Computed values

With r2SCAN+rVV10, we obtain for RuIr2O7 [P21/c] a calculated band gap of 0.0 eV.

Calculations on tetragonal CuLaSiTe4 [P4/nbm] with HSE06+D3 yield a calculated band gap of 0.8 eV.

With r2SCAN+rVV10, we obtain for Hg2ZnS3 [Cmc21] a calculated band gap of 0.6 eV.

With HSE06, we obtain for SiTe4 [P-4] a calculated band gap of 1.0 eV.

Calculations on YCrNbO7 [P21/c] with r2SCAN+rVV10 yield a calculated band gap of 2.8 eV.

Calculations on rhombohedral Y9Sb7O24 [R3m] with r2SCANh yield a calculated band gap of 3.9 eV.

Calculations on hexagonal AlPtMn2 [P63/mmc] with r2SCAN yield a calculated band gap of 0.0 eV.

When AgNbO3 (phase not stated) is measured, the band gap is 2.9 eV. With G0W0 with spin-orbit coupling, we obtain for AgNbO3 [C2/m] a calculated band gap of 3.3 eV.